monoclinic β-Ga₂O₃ (C2/m) with 4.17% of the Ga atoms replaced by Hf (1.6×10²¹ cm⁻³) (neutral dopant in a periodic supercell, site coordinated by 6 O, undoped r2SCAN lattice parameters, Cs site symmetry, without SOC) was studied in DFT-r2SCAN (remark: not checked against measurements), where its mean energy of the Hf d level in the conduction band (above the valence band edge) equals 5.89 eV, its bottom of the Hf d level in the conduction band (above the valence band edge) equals 5.26 eV, its top of the Hf d level in the conduction band (above the valence band edge) equals 6.23 eV, its filling of the Hf d level in the conduction band equals 0.0 % and its share on Hf of the Hf d level in the conduction band equals 54 %.